First-principles data

Task: estimate the PET-OMAD-S (machine-learned potential) result for In<sub>2</sub>CuLiSe<sub>4</sub> (I-4, #82) (biaxially strained by -3.6% in the (001) plane).
Answer: mean atomic volume 24.1 Å^3/atom

Q: What does DFT-LDA give for Cu3Zn2Al5 (Cm) (-1.2% uniaxial strain along [001])?
A: The mean atomic volume is 14.0 Å^3/atom.